DFT results

Pb4SnSe5 (space group C2/m), (100) surface, 6.2 Å film; HSE06; nearest-neighbor distance averaged over all atoms: 2.799 Å; slab thickness d between the centres of the outermost atoms: 4.938 Å; minimum interatomic distance: 2.697 Å
orthorhombic Nb3MoRu2 (space group Cmmm, orthorhombic), (010) facet, thickness t = 13.4 Å; PBEsol; γ_surf: 2.4 J m-2
tetragonal La5Ag4Al (space group P4/mmm, tetragonal); PET-OMat-S (machine-learned potential); lowest optical phonon frequency at Γ (imaginary shown as negative): 29.77 cm^-1
hexagonal Ti6PtSn2 (space group P-62m, hexagonal), Pb substitutional on Sn (PbSn), 1 of 6 replaced; LDA (remark: doubtful: it includes the strain energy of another functional's geometry); substitution energy: 0.8 eV
Li12As2BiP (space group Imm2); PBEsol; atomic volume: 17 Å³/atom
tetragonal Hf3Si2 (space group P4/mbm, tetragonal); PET-MAD-S 1.6 (machine-learned potential); E_f: -0.8 eV atom⁻¹
tetragonal Ca2IrSn8 (space group P4/mmm, tetragonal); LDA; D(E) averaged from about 0.4 eV below to about 0.4 eV above EF: 0.411 states/eV per atom
Ga4P2SbAs (space group Pm); HSE06; atomic volume: 23 Å³/atom
tetragonal Zr2Co2Sn (space group P4/mbm, tetragonal), (100) facet, thickness t = 14.2 Å; PBEsol; γ_surf: 2.0 J m-2
monoclinic SiGe (space group C2, monoclinic), neutral Ge vacancy (VGe) (site 2 of 3), 30-site supercell; HSE06; calculated maximum gap around the Fermi energy: 0.342 eV; calculated energy gap between occupied and unoccupied states: 0.000 eV; vs lab value: Si0.5Ge0.5 (alloy, amorphous): optical gap = 1.43 eV (film, hydrogenated a-Si,Ge:H, about 50 at.% Ge, magnetron sputtered, Tauc plot)
rhombohedral InGa2AlO6 (space group R-3, rhombohedral), neutral O self-interstitial (O_i), 40-atom supercell, referenced to the pure elements; PBEsol (remark: doubtful: the cells may differ in a second way, such as a distortion that only some of them made, so their differences needn't come from the stated change); defect formation enthalpy ΔHf: 1.7 eV
triclinic Zr2TaSe5Te (space group P1, triclinic), neutral Ta vacancy (VTa), 36-site supercell; r²SCAN+D3(BJ); D(E) averaged from about 0.4 eV below to about 0.4 eV above EF: 0.197 states/eV per atom
trigonal SnNb2MoS8 (space group P3m1, trigonal), Bi substitutional on Nb (BiNb) (site 2 of 2), 1 of 6 replaced; rVV10; lattice parameter along the a axis: 3.457 Å; c: 24.38 Å; average distance from the dopant site to its 6 nearest neighbors: 2.816 Å; change in average atomic volume: 2.867 %
monoclinic VMoS2TeSe (space group Pm, monoclinic); rev-vdW-DF2; ρ_calc: 5.758 g/cm³; nearest-neighbor distance averaged over all atoms: 2.456 Å; lattice parameter along the a axis: 5.696 Å; lattice parameter b: 3.296 Å; c: 12.93 Å; conventional unit cell angle β: 97.04 °
Ir2Rh7 (space group P-31m), Pt substituting for Ir, 1 in 6; r2SCAN; substitution energy: 0.1 eV
monoclinic Ba2Ge2As3P (space group C2, monoclinic); r2SCAN; harmonic mean of the directional hole effective masses: 0.308 m₀; VRH shear modulus G: 21.28 GPa; Young's modulus E in the Hill approximation: 55.25 GPa; ΔE_mix vs. I-42d BaGeP2 and I-42d BaGeAs2: 1.444 meV/atom; isotropic Poisson ratio (VRH): 0.298; longitudinal acoustic velocity (polycrystalline average): 3.833 km s⁻¹
monoclinic In2HfCl2Br4 (space group C2/m, monoclinic), (110) facet, thickness t = 11.7 Å; HLE17; electron affinity: 5.1 eV
monoclinic Pb3ZnSTe2Se (space group Pm, monoclinic); WC; atomic volume: 29 Å³/atom
orthorhombic Ba2SiSe4 (space group Ama2, orthorhombic), neutral Ba vacancy (VBa) (8-fold site), 28-site supercell; r²SCAN+rVV10 (remark: doubtful: the moment doesn't fit the electron count, so bands are partly filled on this k-mesh); M_tot per cell: 1.5 μB; maximum local spin moment: 0.359 μB
monoclinic NiPt (space group C2/m, monoclinic), Co substitutional on Ni (CoNi) (next to 4 Ni and 8 Pt), 1 of 16 replaced; r²SCAN+rVV10; D(E) averaged from about 0.4 eV below to about 0.4 eV above EF: 0.998 states/eV per atom; electron spin polarization in an energy window around EF: -54.23 %; M_tot per cell: 20.04 μB; maximum local spin moment: 2.182 μB
monoclinic Ti4CoAl3 (space group Cm, monoclinic); r²SCAN-L; calculated energy gap: 0.0 eV
trigonal ScGaAl4N6 (space group P3m1, trigonal), P substitutional on N (PN) (site 2 of 6), 1 of 24 replaced; HSE06; calculated maximum gap around the Fermi energy: 3.130 eV; calculated energy gap between occupied and unoccupied states: 3.130 eV
monoclinic In3GaP2Sb2 (space group Pm, monoclinic); r2SCAN; lattice parameter along the a axis: 7.486 Å; lattice parameter b: 4.322 Å; c: 7.564 Å
tetragonal Co2Pt3 (space group I4/mmm, tetragonal), (110) facet, thickness t = 5.7 Å; HSE12s; work function φ: 4.9 eV
trigonal In2PSb (space group P-3m1, trigonal), neutral In-on-P antisite defect (InP) (site 2 of 2), 36-atom supercell, referenced to the pure elements; PET-OMat-S (machine-learned potential); defect formation enthalpy ΔHf: 0.4 eV
triclinic MoFe4 (space group P-1, triclinic); CHGNet 0.3.0 (machine-learned potential); bulk modulus K: 160 GPa
VPt8, film, in (110) orientation,, ~12 Å thick, outermost Pt replaced by Pd; HSE06; work function φ: 4.8 eV
Ca3RhIn3Ge2 (space group P-62m); r2SCAN; atomic volume: 23 Å³/atom
tetragonal BaPdSn3 (space group I4mm, tetragonal), (100) facet, thickness t = 7.3 Å; HSE06; calculated energy gap: 0.0 eV
monoclinic Pd8SbSe2 (space group C2/m, monoclinic), (100) facet, thickness t = 13.9 Å; r2SCAN; γ_surf: 0.6 J m-2
tetragonal Hf2RuSi2 (space group P4/mbm, tetragonal), neutral Ru-on-Si antisite defect (RuSi), 30-site supercell; PBEsol; D(E) averaged from about 0.4 eV below to about 0.4 eV above EF: 0.476 states/eV per atom
InGa6As7 (space group R3m), neutral Ga vacancy (site 4 of 6), 42-atom cell; HSE06 (remark: doubtful: a hybrid seldom loses a moment, so this one has probably kept a false state from its start); calculated maximum gap around the Fermi energy: 0.336 eV; calculated energy gap between occupied and unoccupied states: 0.000 eV; M_tot per cell: 0.003 μB; maximum local spin moment: 0.024 μB